Formula  System  Theory  Remark  Harmonic wavenumber [cm-1]
hydroxylated (101) face of α-cristobalite SiO₂ with 4.9 OH nm⁻² present as single silanols  band of the O-H stretch of OH bonded to Hf (the 2nd highest in wavenumber of 3 such; one mode per cell) at the reacting site before the step Hf-O-H* + Zr(NMe2)4 → Hf-O-Zr(NMe2)3* + HNMe2 (earlier: HfCl4 binds at O-H and loses Cl as HCl, then H2O replaces the grafted group's Cl with OH, releasing HCl (three times)), 1.6 nm² cell  rev-vdW-DF2  such values missed their lab check in r2SCAN+rVV10  3728